Calculated properties

Y2MoO6 (I41/acd) / r²SCAN / Fröhlich polaron constant α of conduction electrons: 6.25 / mean polar LO phonon energy: 57 meV
TaNbO5 (Cc) / r²SCAN / stiffness coefficient c46: 11.6 GPa
RbGaCr2O8 (No. 12) / r²SCAN / mean on-site force constant Φii of Rb: 31 N/m / mean on-site force constant Φii of Ga: 247 N/m / mean on-site force constant Φii of Cr: 1011 N/m / mean on-site force constant Φii of O: 281 N/m
W3Ni3C (No. 227) / r²SCAN / one-dimensional rms displacement of W atoms at 298 K: 0.058 Å / one-dimensional rms displacement of Ni atoms at 298 K: 0.059 Å / one-dimensional rms displacement of C atoms at 298 K: 0.067 Å